Computed values

Within HSE06, Ni_{i} in tellurantimony (antimony telluride) is found to have a nearest-neighbour Ni–Te distance, charge state +1 of 2.79 angstrom and a nearest-neighbour Ni–Te distance, charge state 0 of 2.56 angstrom.